DFT results

Task: estimate the r2SCAN with HSE06 band edges result for the Er_Y defect in YAG (Y3Al5O12) (each chemical potential set to the energy per atom of the pure element) (remark: the guest's 4f shell is frozen; not checked against measurements).
Answer: formation energy with the Fermi level at midgap 0.10 eV and most stable charge state with the Fermi level at midgap 0.00 e

Q: What does r2SCAN with HSE06 band edges give for the Be_Hf defect in ferroelectric orthorhombic HfO2 (each chemical potential set to the energy per atom of the pure element) (remark: not checked against measurements)?
A: The formation energy with the Fermi level at midgap is 5.32 eV and the most stable charge state with the Fermi level at midgap is -2 e.

Task: estimate the DFT-HSE06 result for the F_P defect in zinc-blende InP (F-43m) (each chemical potential set to the energy per atom of the pure element) (remark: a lower state may be missing; not checked against measurements).
Answer: formation energy with the Fermi level at midgap -1.29 eV, most stable charge state with the Fermi level at midgap 2 e and defect formation energy at the valence band maximum (q = +2) -2.70 eV

Q: What does rev-vdW-DF2 with HSE06 band edges give for the N_i defect in rutile TiO2 (each chemical potential set to the energy per atom of the pure element) (remark: a lower state may be missing; not checked against measurements)?
A: The formation energy with the Fermi level at midgap is 3.58 eV and the most stable charge state with the Fermi level at midgap is 3 e.